Co2TiS4 (P-3m1, No. 164) / r²SCAN / formation enthalpy: -0.8 eV atom⁻¹
V5O6 (C2/m, No. 12) / r²SCAN / net magnetic moment μ: 0.0 μ_B/atom
RuSnSi2As5 (P-1, No. 2) / r2SCAN+rVV10 / formation enthalpy: -0.1 eV atom⁻¹
Co2Rh (213) surface (I4/mmm, No. 139) / r²SCAN / surface formation energy: 2.5 J/m²
CaCu5-type LaCo5 / r²SCAN / shear modulus: 42 GPa / modulus of elasticity in tension: 113 GPa
Sc8Fe3Ru4 (Pm-3m, No. 221) / GGA-PBEsol / atomic volume: 16 Å^3/atom
Sr2RhO5 (P212121) / r²SCAN / maximum on-site magnetic moment: 1.16 μB / J_s: 0.00 T / energy change from FM to the most stable non-FM ordering: -4 meV per magnetic atom
FeVO3 (C2) / r2SCAN+U / formation enthalpy: -2.1 eV atom⁻¹
FeGaAlRhO6 (P3m1, No. 156) / HSE / formation enthalpy: -1.9 eV atom⁻¹
LaBiZnO4 (P21/m, No. 11) / r2SCAN+rVV10 / net magnetic moment μ: 0.0 μ_B/atom
Mg3SiPN5 (Pna21, No. 33), compare: mixture / BEEF-vdW against the same mixture relaxed again / ΔE vs. competing-phase mixture (BEEF-vdW): 5 meV atom⁻¹
Sc2IrO6 (P321) / r²SCAN / maximum on-site magnetic moment: 1.14 μB / J_s: 0.00 T / energy change from FM to the most stable non-FM ordering: -54.3 meV per magnetic atom
Ge3WN6 (P3m1, No. 156) / r²SCAN / formation enthalpy: -0.3 eV atom⁻¹
SiTeO5 (P21, No. 4) / r2SCAN+rVV10 / density: 4.35 g/cc / energy relative to competing phases: 26 meV atom⁻¹ / crystal binding energy relative to isolated atoms: 4.94 eV atom⁻¹
SrBC2 (P21/c, No. 14) / a learned potential, on a structure that the potential relaxed and DFT didn't / MLIP-relaxed volume (no DFT relaxation): 13.58 Å^3/atom / energy of formation ΔE_f from a machine-learned interatomic potential at the geometry optimized with that potential rather than DFT: -0.285 eV atom⁻¹ / MLP-predicted formation energy with respect to competing phases for a structure relaxed by the MLP only, without DFT: 28 meV atom⁻¹
Tl2NiGeO5 (P21/m, No. 11) / r2SCAN+U / atomic volume: 15 Å^3/atom